Si hop via Si0–Si2+–O at the (001) Si/SiO₂ interface (model B, strain ε = +5.6%, entry 46, d_Si–Si = 2.34 Å, θ_Si–O–Si = 150°) | HSE06 (CP2K, on relaxed structures) | defect formation energy E_form, taking the atom in crystalline silicon as the reference: 3.51 eV | E_final − E_initial for the jump: -0.024 eV
Ge migration pathway in a-SiO₂ (structure E) along the 133° Si⁴⁺-O-Si⁴⁺ bridge at site 31 | PET-MAD (a learned potential) | defect formation energy E_form, taking the atom in crystalline silicon as the reference: 3.98 eV | activation barrier Ea for the diffusion jump: 0.199 eV
As hopping along Si³⁺-O-Si³⁺ at a Si(111)/SiO2 interface, model A (across 14: Si-O-Si 136°) | PET-MAD (a learned potential) | defect formation energy E_form, taking the atom in crystalline silicon as the reference: 4.22 eV | activation barrier Ea for the diffusion jump: 0.346 eV
P hopping along Si³⁺-O-Si⁴⁺ at a thick Si(001)/SiO2 interface, model D (across 22: Si-O-Si 152°) at +2.0% strain | PET-MAD (a learned potential) | defect formation energy E_form, taking the atom in crystalline silicon as the reference: 3.04 eV | E_final − E_initial for the jump: 0.0271 eV
sulfur diffusing by the O-Si⁴⁺-O route where SiO₂ meets the Si(001) substrate (interface model A, around site 29, Si-O-Si bridging angles 148° and 165°) | PET-MAD (a learned potential) | defect formation energy E_form, taking the atom in crystalline silicon as the reference: 1.21 eV | activation barrier Ea for the diffusion jump: 1.91 eV
C migration along O-Si⁴⁺-O at the Si(001)/SiO₂ interface under +4.0% strain (model B, around site 1, Si-O-Si angles 123° and 150°) | PET-MAD (a learned potential) | defect formation energy E_form, taking the atom in crystalline silicon as the reference: 3.13 eV | E_final − E_initial for the jump: -0.833 eV
Si hopping along C(for Si²⁺)-O-Ge(for Si³⁺) at a Si(111)/SiO2 interface, model A (across 12: Si-O-Si 135°) | PET-MAD (a learned potential) | defect formation energy E_form, taking the atom in crystalline silicon as the reference: 0.848 eV | activation barrier Ea for the diffusion jump: 2.44 eV